DFT results

monoclinic intermetallic Sr3NiGa3 (C2/m, monoclinic) was studied in DFT (r2SCAN), where its mean Bader basin volume (Sr) equals 22.1 Å³, its mean Bader basin volume (Ni) equals 22.0 Å³ and its mean Bader basin volume (Ga) equals 33.0 Å³.